When the gallium–strontium complex (GaHf–SrHf) in HfZrO₄ in Pc, no. 7 (ferroelectric orthorhombic phase with alternating (001) planes of Hf and Zr, q = -3) is calculated with r2SCAN (remark: such values missed their lab check), the initial-state O 1s core-level binding energy shift relative to the pristine crystal for an atom 1.2 Å from the defect center is -0.75 eV, the initial-state O 1s core-level binding energy shift relative to the pristine crystal for an atom 1.9 Å from the defect center is -0.24 eV, the initial-state O 1s core-level binding energy shift relative to the pristine crystal for an atom 2.3 Å from the defect center is -0.31 eV, the initial-state O 1s core-level binding energy shift relative to the pristine crystal for an atom 2.7 Å from the defect center is -0.76 eV, the initial-state O 1s core-level binding energy shift relative to the pristine crystal for an atom 2.8 Å from the defect center is -0.76 eV and the initial-state O 1s core-level binding energy shift relative to the pristine crystal for an atom 2.9 Å from the defect center is -0.63 eV.
When the hafnium–vacancy complex (HfZr–VO) in monoclinic ZrO₂ in P2₁/c, no. 14 (charge state +2, at the O site coordinated by 3 Zr at 2.05–2.16 Å) is calculated with r2SCAN (remark: such values missed their lab check), the initial-state O 1s core-level binding energy shift relative to the pristine crystal for an atom 1.8 Å from the defect center is 0.82 eV, the initial-state O 1s core-level binding energy shift relative to the pristine crystal for an atom 2.0 Å from the defect center is 0.55 eV, the initial-state O 1s core-level binding energy shift relative to the pristine crystal for an atom 2.1 Å from the defect center is 0.46 eV, the initial-state O 1s core-level binding energy shift relative to the pristine crystal for an atom 2.5 Å from the defect center is 0.28 eV, the initial-state O 1s core-level binding energy shift relative to the pristine crystal for an atom 2.7 Å from the defect center is 0.39 eV and the O 1s binding energy shift from the defect-free crystal in the initial-state approximation, for one atom 3.2 Å from the defect centre (lower value of 2 site types at this distance) is 0.36 eV.
When the aluminum–vacancy complex (AlSi–VO) in zircon (ZrSiO₄) (q = +1) is calculated with r2SCAN (remark: such values missed their lab check), the O 1s ΔBE (initial state, defective minus perfect crystal, 2-atom average at 3.8 Å from the defect center) is 0.35 eV, the initial-state Si 2p core-level binding energy shift relative to the pristine crystal for an atom 4.0 Å from the defect center is 0.39 eV, the initial-state Si 2p core-level binding energy shift relative to the pristine crystal for an atom 5.1 Å from the defect center is 0.47 eV, the initial-state O 1s core-level binding energy shift relative to the pristine crystal for an atom 5.3 Å from the defect center is 0.70 eV and the initial-state O 1s core-level binding energy shift relative to the pristine crystal for an atom 5.5 Å from the defect center is 0.57 eV.
When Ti on La's site in hexagonal La2O3 in P-3m1 (charge -1) is calculated with r2SCAN (remark: such values missed their lab check; the ground state's spin is unsure), the O 1s ΔBE (initial state, defective minus perfect crystal, 2-atom average at 1.9 Å from the defect center) is 0.14 eV, the O 1s binding energy shift from the defect-free crystal in the initial-state approximation, for one atom 2.0 Å from the defect centre (lower value of 2 site types at this distance) is 0.03 eV, the O 1s BE(defective) − BE(pristine), initial state only, single atom, higher-valued of 2 kinds of site at 2.0 Å from the defect centre is 0.35 eV, the initial-state O 1s core-level binding energy shift relative to the pristine crystal for an atom 3.3 Å from the defect center is -0.49 eV, the O 1s ΔBE (initial state, defective minus perfect crystal, 2-atom average at 3.7 Å from the defect center) is -0.38 eV and the initial-state O 1s core-level binding energy shift relative to the pristine crystal for an atom 3.8 Å from the defect center is -0.06 eV.
We ran r2SCAN on the indium–vacancy complex (InGa–VGa) in β-Ga₂O₃ (Q = -3, on the 4-fold Ga site (Ga–O 1.84 to 1.87 Å), the 4-fold Ga site (1.84 to 1.87 Å), the 4-fold Ga site (1.84 to 1.87 Å) and the 6-fold Ga site (1.94 to 2.08 Å)) (remark: such values missed their lab check) and found that its O 1s ΔBE (initial state, defective minus perfect crystal, 2-atom average at 1.5 Å from the defect center) is -0.81 eV, its initial-state O 1s core-level binding energy shift relative to the pristine crystal for an atom 2.1 Å from the defect center is -1.51 eV, its initial-state O 1s core-level binding energy shift relative to the pristine crystal for an atom 2.4 Å from the defect center is -1.54 eV, its initial-state O 1s core-level binding energy shift relative to the pristine crystal for an atom 2.7 Å from the defect center is -1.40 eV, its initial-state O 1s core-level binding energy shift relative to the pristine crystal for an atom 2.8 Å from the defect center is -1.44 eV and its O 1s ΔBE (initial state, defective minus perfect crystal, 2-atom average at 3.0 Å from the defect center) is -1.29 eV.
When the indium–magnesium complex (InHf–MgHf) in m-HfO₂ (q = -1) is calculated with r2SCAN (remark: such values missed their lab check), the initial-state O 1s core-level binding energy shift relative to the pristine crystal for an atom 1.3 Å from the defect center is -0.60 eV, the initial-state O 1s core-level binding energy shift relative to the pristine crystal for an atom 1.8 Å from the defect center is 1.79 eV, the initial-state O 1s core-level binding energy shift relative to the pristine crystal for an atom 2.4 Å from the defect center is -0.30 eV, the initial-state O 1s core-level binding energy shift relative to the pristine crystal for an atom 2.7 Å from the defect center is -0.65 eV, the initial-state O 1s core-level binding energy shift relative to the pristine crystal for an atom 2.9 Å from the defect center is -0.31 eV and the O 1s binding energy shift from the defect-free crystal in the initial-state approximation, for one atom 3.0 Å from the defect centre (lower value of 2 site types at this distance) is -0.58 eV.
We ran r2SCAN on La on Hf's site next to a vacancy of O in HfSiO4 in I41/amd (charge +1) (remark: such values missed their lab check) and found that its O 1s EB(defective) − EB(pristine), initial state only, 2-atom average for the highest-valued of 3 kinds of site at 3.3 Å from the defect centre is 0.22 eV, its initial-state O 1s core-level binding energy shift relative to the pristine crystal for an atom 3.5 Å from the defect center is 0.82 eV, its initial-state O 1s core-level binding energy shift relative to the pristine crystal for an atom 4.9 Å from the defect center is 0.58 eV and its initial-state O 1s core-level binding energy shift relative to the pristine crystal for an atom 5.1 Å from the defect center is 1.43 eV.
We ran r2SCAN on Hf on Al's site next to Hf on Al's site in α-Al2O3 in R-3c (charge -2) (remark: such values missed their lab check) and found that its initial-state O 1s core-level binding energy shift relative to the pristine crystal for an atom 1.5 Å from the defect center is -1.28 eV, its O 1s ΔBE (initial state, defective minus perfect crystal, 2-atom average at 2.4 Å from the defect center) is -0.92 eV, its initial-state O 1s core-level binding energy shift relative to the pristine crystal for an atom 2.5 Å from the defect center is -0.61 eV, its initial-state O 1s core-level binding energy shift relative to the pristine crystal for an atom 2.6 Å from the defect center is -0.85 eV, its initial-state O 1s core-level binding energy shift relative to the pristine crystal for an atom 3.0 Å from the defect center is -0.74 eV and its O 1s ΔBE (initial state, defective minus perfect crystal, 3-atom average at 3.1 Å from the defect center) is -0.74 eV.
We ran r2SCAN on the germanium–vacancy complex (GeY–VO) in bixbyite Y₂O₃ (charge state -3, at the Y site coordinated by 6 O at 2.25–2.33 Å) (remark: such values missed their lab check) and found that its initial-state O 1s core-level shift (CLS, binding-energy scale) from the perfect lattice for one atom in the shell 3.9 Å from the defect center, ranked 3rd of the shell's 3 site classes by decreasing value is -1.35 eV, its O 1s BE(defective) − BE(pristine), initial state only, single atom, 2nd highest value of 3 kinds of site at 3.9 Å from the defect centre is -0.90 eV and its O 1s binding energy shift from the defect-free crystal in the initial-state approximation, for one atom 3.9 Å from the defect centre (highest value of 3 site types at this distance) is -0.82 eV.
When F on O's site next to Ga on Mg's site in MgO in Fm-3m (charge 0) is calculated with r2SCAN (remark: such values missed their lab check), the O 1s ΔBE (initial state, defective minus perfect crystal, 4-atom average at 2.6 Å from the defect center) is -0.27 eV, the initial-state O 1s core-level binding energy shift relative to the pristine crystal for an atom 3.4 Å from the defect center is 0.43 eV and the O 1s ΔBE (initial state, defective minus perfect crystal, 4-atom average at 3.6 Å from the defect center) is -0.01 eV.